crystal	space group	case	theory	remark	result
baddeleyite (ZrO2)	-	substitutional chromium impurity at the zirconium site (Cr_Zr), charge -2, spin 2, about C1 symmetry, nucleus: Zr with 7 O at 2.05 to 2.32 Å, 3.52 Å from the atom with the most spin	HSE06	not checked against measurements	e²qQ/h (⁹¹Zr) 23.5 MHz; EFG asymmetry (Vxx − Vyy)/Vzz 0.88
amorphous oxide with a metal composition of In:Ga:Zn = 3:1:2	-	O atom (bonded to 1 Ga and 3 Zn; 3.60 Å from the defect) at an O vacancy with one H 2.8 Å away (charge -1; as H on metal; the missing O was bonded to 2 In, 1 Ga and 1 Zn; the metals nearest to the vacant site are In at 1.5 Å, In at 2.1 Å, Zn at 2.2 Å, Ga at 2.2 Å and Ga at 3.4 Å)	r2SCAN	not checked against measurements; a learned potential made the glass; metals trap two of the electrons, and in HSE06 such forms are almost never as stable as charge +1; without the cell's charged background, about 0.2 eV higher per unit of positive charge; with the core hole its sign may differ	O 1s binding energy shift in the initial-state approximation, relative to the O mean in the pristine film -0.11 eV; initial-state chemical shift of the O 1s XPS binding energy from the same atom's defect-free value -0.04 eV
hydroxylated rutile SnO2(110), with 4.7 terminal OH and 4.7 bridging OH per nm²	-	ordered monolayer of the aminosilane C8H21NSi (O-H* + R-SiMe2(NMe2) → O-SiMe2R* + HNMe2, R = butyl), 3.11 molecules per nm², 2 per cell	BEEF-vdW on rev-vdW-DF2 geometries	this kind of calculation missed its lab check; sensitive to the slab's thickness; such changes were mostly too negative	surface-dipole contribution to the work function change on coating (vacuum-level step, no band bending) -0.40 eV
Ni3Si	#221	substitutional zinc impurity at the nickel site (Zn_Ni)	r2SCAN	not checked against measurements	dissolution energy of Zn with elemental bulk Zn and Ni as reference states 0.34 eV